Simulation summary

ZrNb2C3 (P4/nmm, no. 129) | DFT (r2SCAN) | compression modulus 280 GPa
SnAs2 (Pbam, no. 55), temperature: 900, bands: hse06, carriers: electrons, doping: 19 | r²SCAN's bands fitted to HSE06's (with spin-orbit coupling) | SOC-included HSE06 gap of the input bands 0.76 eV
Fe5Co4Al (Amm2, no. 38) | DFT (r2SCAN) | E_form -0.24 eV per atom
GaAlGe2Si4Te2 (P3m1, no. 156) | HSE06 with spin-orbit coupling where it matters, at 300 K | electron density-of-states effective mass (HSE06) 1.46 m₀
NbO-type molybdenum mononitride | DFT (r2SCAN) | density 7.98 g cm⁻³ | atomisation energy per atom 5.65 eV per atom | DOS at EF 0.38 per eV per atom; vs expt.: MoN (phase not stated): density = 9180 kg/m³
Zn2Ni11O13 (Immm, no. 71) | r²SCAN+U | compression modulus 209 GPa
Mg2Sb2Te5 (P-3m1, no. 164) | rev-vdW-DF2 | E_form -0.44 eV per atom
Li2HgGeTe4 (I-42m, no. 121) | hybrid DFT (HSE06) | calculated smallest direct gap 1.21 eV
Y5Bi2O6F9 (C2, no. 5) | hybrid DFT (HSE06) | calculated smallest direct gap 4.95 eV
Mg2HfAlB8 (P6/mmm, no. 191) | DFT (r2SCAN) | shear modulus G 140 GPa | Young's modulus E 334 GPa
NiCu2Al6 (105) (I4/mmm, no. 139), NM calculation | DFT (r2SCAN) | work function φ 4.28 eV
La3NiSe4 (I-42d, no. 122) | DFT (r2SCAN) | average volume per atom 24.5 A^3/atom